Computed values

DD-PBE0 on HSE06 geometries gives a tantalum substitutional in Si-I (charge 0, spin 1/2, about D2d symmetry, nucleus: Si with 4 Si at 2.36 Å, 6.66 Å from the atom with the most spin, mean of 8 alike) a net spin within the atom's Voronoi cell of 0.000 electrons.